First-principles data

| Compound | Case | Theory | Result |
|---|---|---|---|
| isolated neutral Rh–Ta atom pair | lowest-energy electronic solution found | scalar-relativistic r²SCAN | gap from the lowest to the next electron configuration found with the atoms 0.8 Å apart 0.20 eV; gap from the lowest to the next electron configuration found with the atoms 0.9 Å apart 0.48 eV; gap from the lowest to the next electron configuration found with the atoms 1 Å apart 0.57 eV; gap from the lowest to the next electron configuration found with the atoms 1.1 Å apart 0.27 eV; gap from the lowest to the next electron configuration found with the atoms 1.2 Å apart 0.09 eV; gap from the lowest to the next electron configuration found with the atoms 1.3 Å apart 0.22 eV |
| isolated neutral Cu–Cd atom pair | lowest-energy electronic solution found | scalar-relativistic r²SCAN | gap from the lowest to the next electron configuration found with the atoms 1 Å apart 0.50 eV; gap from the lowest to the next electron configuration found with the atoms 1.1 Å apart 0.31 eV; gap from the lowest to the next electron configuration found with the atoms 1.2 Å apart 0.16 eV; gap from the lowest to the next electron configuration found with the atoms 1.3 Å apart 0.32 eV; gap from the lowest to the next electron configuration found with the atoms 1.4 Å apart 0.65 eV; gap from the lowest to the next electron configuration found with the atoms 1.5 Å apart 0.92 eV |
| isolated neutral Br–Xe atom pair | lowest-energy electronic solution found | scalar-relativistic r²SCAN | gap from the lowest to the next electron configuration found with the atoms 0.3 Å apart 0.56 eV; gap from the lowest to the next electron configuration found with the atoms 0.35 Å apart 0.82 eV; gap from the lowest to the next electron configuration found with the atoms 0.5 Å apart 0.25 eV; gap from the lowest to the next electron configuration found with the atoms 0.6 Å apart 0.75 eV; gap from the lowest to the next electron configuration found with the atoms 0.7 Å apart 0.65 eV; gap from the lowest to the next electron configuration found with the atoms 1 Å apart 0.99 eV |
| an isolated pair of neutral Be and N atoms | lowest electronic state found | scalar-relativistic r²SCAN | gap from the lowest to the next electron configuration found with the atoms 1.2 Å apart 0.38 eV; gap from the lowest to the next electron configuration found with the atoms 1.3 Å apart 0.29 eV |
| an isolated pair of neutral Be and Ir atoms | lowest electronic state found | scalar-relativistic r²SCAN | gap from the lowest to the next electron configuration found with the atoms 0.15 Å apart 0.55 eV; gap from the lowest to the next electron configuration found with the atoms 0.2 Å apart 0.66 eV; gap from the lowest to the next electron configuration found with the atoms 0.25 Å apart 0.75 eV; gap from the lowest to the next electron configuration found with the atoms 0.3 Å apart 0.93 eV; gap from the lowest to the next electron configuration found with the atoms 1.2 Å apart 0.18 eV |
| isolated neutral Be–Cs atom pair | lowest-energy electronic solution found | scalar-relativistic r²SCAN | gap from the lowest to the next electron configuration found with the atoms 0.2 Å apart 0.49 eV; gap from the lowest to the next electron configuration found with the atoms 0.25 Å apart 0.06 eV; gap from the lowest to the next electron configuration found with the atoms 0.3 Å apart 0.60 eV; gap from the lowest to the next electron configuration found with the atoms 0.45 Å apart 0.68 eV; gap from the lowest to the next electron configuration found with the atoms 0.5 Å apart 0.23 eV; gap from the lowest to the next electron configuration found with the atoms 0.6 Å apart 0.83 eV |
| isolated neutral Mn–Fe atom pair | lowest-energy electronic solution found | scalar-relativistic r²SCAN | gap from the lowest to the next electron configuration found with the atoms 0.2 Å apart 0.22 eV; gap from the lowest to the next electron configuration found with the atoms 0.25 Å apart 0.27 eV; gap from the lowest to the next electron configuration found with the atoms 0.3 Å apart 0.09 eV; gap from the lowest to the next electron configuration found with the atoms 0.5 Å apart 0.24 eV; gap from the lowest to the next electron configuration found with the atoms 0.6 Å apart 0.34 eV; gap from the lowest to the next electron configuration found with the atoms 0.7 Å apart 0.27 eV |
| isolated neutral Cu–Br atom pair | lowest-energy electronic solution found | scalar-relativistic r²SCAN | gap from the lowest to the next electron configuration found with the atoms 0.3 Å apart 0.82 eV; gap from the lowest to the next electron configuration found with the atoms 0.4 Å apart 0.67 eV; gap from the lowest to the next electron configuration found with the atoms 0.45 Å apart 0.24 eV; gap from the lowest to the next electron configuration found with the atoms 0.5 Å apart 0.44 eV; gap from the lowest to the next electron configuration found with the atoms 0.6 Å apart 0.62 eV |
| isolated neutral Te–Os atom pair | lowest-energy electronic solution found | scalar-relativistic r²SCAN | gap from the lowest to the next electron configuration found with the atoms 1.1 Å apart 0.86 eV; gap from the lowest to the next electron configuration found with the atoms 1.2 Å apart 0.83 eV; gap from the lowest to the next electron configuration found with the atoms 1.3 Å apart 0.37 eV; gap from the lowest to the next electron configuration found with the atoms 1.4 Å apart 0.60 eV; gap from the lowest to the next electron configuration found with the atoms 1.6 Å apart 0.60 eV; gap from the lowest to the next electron configuration found with the atoms 1.8 Å apart 0.03 eV |
| isolated neutral Ru–Lu atom pair | lowest-energy electronic solution found | scalar-relativistic r²SCAN | gap from the lowest to the next electron configuration found with the atoms 0.35 Å apart 0.38 eV; gap from the lowest to the next electron configuration found with the atoms 0.4 Å apart 0.81 eV; gap from the lowest to the next electron configuration found with the atoms 0.45 Å apart 0.25 eV; gap from the lowest to the next electron configuration found with the atoms 0.5 Å apart 0.15 eV; gap from the lowest to the next electron configuration found with the atoms 0.6 Å apart 0.02 eV; gap from the lowest to the next electron configuration found with the atoms 0.7 Å apart 0.20 eV |
| isolated neutral H–Te atom pair | lowest-energy electronic solution found | scalar-relativistic r²SCAN | gap from the lowest to the next electron configuration found with the atoms 0.05 Å apart 0.20 eV; gap from the lowest to the next electron configuration found with the atoms 0.07 Å apart 0.25 eV; gap from the lowest to the next electron configuration found with the atoms 0.1 Å apart 0.38 eV; gap from the lowest to the next electron configuration found with the atoms 0.125 Å apart 0.43 eV; gap from the lowest to the next electron configuration found with the atoms 0.15 Å apart 0.43 eV; gap from the lowest to the next electron configuration found with the atoms 0.2 Å apart 0.53 eV |
| isolated neutral H–Ba atom pair | lowest-energy electronic solution found | scalar-relativistic r²SCAN | gap from the lowest to the next electron configuration found with the atoms 0.45 Å apart 0.49 eV; gap from the lowest to the next electron configuration found with the atoms 0.5 Å apart 0.54 eV; gap from the lowest to the next electron configuration found with the atoms 0.6 Å apart 0.88 eV |
| an isolated pair of neutral Mo and Ba atoms | lowest electronic state found | scalar-relativistic r²SCAN | gap from the lowest to the next electron configuration found with the atoms 0.45 Å apart 0.82 eV; gap from the lowest to the next electron configuration found with the atoms 0.5 Å apart 0.01 eV; gap from the lowest to the next electron configuration found with the atoms 0.6 Å apart 0.38 eV; gap from the lowest to the next electron configuration found with the atoms 0.7 Å apart 0.81 eV; gap from the lowest to the next electron configuration found with the atoms 1.2 Å apart 0.12 eV; gap from the lowest to the next electron configuration found with the atoms 1.3 Å apart 0.27 eV |
| an isolated pair of neutral Fe and In atoms | lowest electronic state found | scalar-relativistic r²SCAN | gap from the lowest to the next electron configuration found with the atoms 0.45 Å apart 0.06 eV; gap from the lowest to the next electron configuration found with the atoms 0.8 Å apart 0.93 eV; gap from the lowest to the next electron configuration found with the atoms 0.9 Å apart 0.07 eV; gap from the lowest to the next electron configuration found with the atoms 1 Å apart 0.59 eV; gap from the lowest to the next electron configuration found with the atoms 1.1 Å apart 0.17 eV; gap from the lowest to the next electron configuration found with the atoms 1.2 Å apart 0.36 eV |
| isolated neutral Cd–Te atom pair | lowest-energy electronic solution found | scalar-relativistic r²SCAN | gap from the lowest to the next electron configuration found with the atoms 0.35 Å apart 0.33 eV; gap from the lowest to the next electron configuration found with the atoms 0.4 Å apart 0.26 eV; gap from the lowest to the next electron configuration found with the atoms 0.45 Å apart 0.69 eV; gap from the lowest to the next electron configuration found with the atoms 0.8 Å apart 0.40 eV; gap from the lowest to the next electron configuration found with the atoms 0.9 Å apart 0.31 eV; gap from the lowest to the next electron configuration found with the atoms 2.2 Å apart 0.85 eV |
| isolated neutral Nb–Re atom pair | lowest-energy electronic solution found | scalar-relativistic r²SCAN | gap from the lowest to the next electron configuration found with the atoms 0.4 Å apart 0.26 eV; gap from the lowest to the next electron configuration found with the atoms 0.45 Å apart 0.08 eV; gap from the lowest to the next electron configuration found with the atoms 0.5 Å apart 0.42 eV; gap from the lowest to the next electron configuration found with the atoms 0.6 Å apart 0.01 eV; gap from the lowest to the next electron configuration found with the atoms 0.7 Å apart 0.21 eV; gap from the lowest to the next electron configuration found with the atoms 0.8 Å apart 0.16 eV |
| isolated neutral Ne–Zr atom pair | lowest-energy electronic solution found | scalar-relativistic r²SCAN | gap from the lowest to the next electron configuration found with the atoms 1.2 Å apart 0.78 eV; gap from the lowest to the next electron configuration found with the atoms 1.3 Å apart 0.79 eV; gap from the lowest to the next electron configuration found with the atoms 1.4 Å apart 0.55 eV; gap from the lowest to the next electron configuration found with the atoms 1.5 Å apart 0.20 eV; gap from the lowest to the next electron configuration found with the atoms 1.6 Å apart 0.14 eV; gap from the lowest to the next electron configuration found with the atoms 1.8 Å apart 0.16 eV |
| an isolated pair of neutral Cr and Pd atoms | lowest electronic state found | scalar-relativistic r²SCAN | gap from the lowest to the next electron configuration found with the atoms 0.7 Å apart 0.98 eV; gap from the lowest to the next electron configuration found with the atoms 0.8 Å apart 0.98 eV; gap from the lowest to the next electron configuration found with the atoms 0.9 Å apart 0.88 eV; gap from the lowest to the next electron configuration found with the atoms 1 Å apart 0.41 eV; gap from the lowest to the next electron configuration found with the atoms 1.1 Å apart 0.08 eV; gap from the lowest to the next electron configuration found with the atoms 1.2 Å apart 0.15 eV |
| an isolated pair of neutral Cd and Ta atoms | lowest electronic state found | scalar-relativistic r²SCAN | gap from the lowest to the next electron configuration found with the atoms 2.4 Å apart 0.01 eV; gap from the lowest to the next electron configuration found with the atoms 2.6 Å apart 0.07 eV; gap from the lowest to the next electron configuration found with the atoms 2.8 Å apart 0.05 eV |
| isolated neutral Mg–Cs atom pair | lowest-energy electronic solution found | scalar-relativistic r²SCAN | gap from the lowest to the next electron configuration found with the atoms 0.6 Å apart 0.93 eV; gap from the lowest to the next electron configuration found with the atoms 0.7 Å apart 0.33 eV; gap from the lowest to the next electron configuration found with the atoms 0.8 Å apart 0.08 eV; gap from the lowest to the next electron configuration found with the atoms 0.9 Å apart 0.03 eV; gap from the lowest to the next electron configuration found with the atoms 1 Å apart 0.03 eV; gap from the lowest to the next electron configuration found with the atoms 1.1 Å apart 0.02 eV |
| isolated neutral Be–Ti atom pair | lowest-energy electronic solution found | scalar-relativistic r²SCAN | gap from the lowest to the next electron configuration found with the atoms 1.3 Å apart 0.83 eV; gap from the lowest to the next electron configuration found with the atoms 1.4 Å apart 0.40 eV; gap from the lowest to the next electron configuration found with the atoms 1.6 Å apart 0.32 eV; gap from the lowest to the next electron configuration found with the atoms 1.8 Å apart 0.52 eV; gap from the lowest to the next electron configuration found with the atoms 2 Å apart 0.02 eV; gap from the lowest to the next electron configuration found with the atoms 2.2 Å apart 0.14 eV |
| isolated neutral Ca–Ru atom pair | lowest-energy electronic solution found | scalar-relativistic r²SCAN | gap from the lowest to the next electron configuration found with the atoms 0.25 Å apart 0.46 eV; gap from the lowest to the next electron configuration found with the atoms 0.3 Å apart 0.11 eV; gap from the lowest to the next electron configuration found with the atoms 0.35 Å apart 0.86 eV; gap from the lowest to the next electron configuration found with the atoms 1.6 Å apart 0.72 eV; gap from the lowest to the next electron configuration found with the atoms 1.8 Å apart 0.30 eV; gap from the lowest to the next electron configuration found with the atoms 2 Å apart 0.62 eV |
| an isolated pair of neutral Ar and Os atoms | lowest electronic state found | scalar-relativistic r²SCAN | gap from the lowest to the next electron configuration found with the atoms 2.2 Å apart 0.23 eV; gap from the lowest to the next electron configuration found with the atoms 2.4 Å apart 0.21 eV; gap from the lowest to the next electron configuration found with the atoms 2.6 Å apart 0.20 eV; gap from the lowest to the next electron configuration found with the atoms 2.8 Å apart 0.20 eV; gap from the lowest to the next electron configuration found with the atoms 3 Å apart 0.17 eV; gap from the lowest to the next electron configuration found with the atoms 3.25 Å apart 0.09 eV |
| an isolated pair of neutral Ti and In atoms | lowest electronic state found | scalar-relativistic r²SCAN | gap from the lowest to the next electron configuration found with the atoms 0.25 Å apart 0.63 eV; gap from the lowest to the next electron configuration found with the atoms 0.4 Å apart 0.83 eV; gap from the lowest to the next electron configuration found with the atoms 0.45 Å apart 0.45 eV; gap from the lowest to the next electron configuration found with the atoms 0.5 Å apart 0.28 eV; gap from the lowest to the next electron configuration found with the atoms 0.6 Å apart 0.08 eV; gap from the lowest to the next electron configuration found with the atoms 0.7 Å apart 0.37 eV |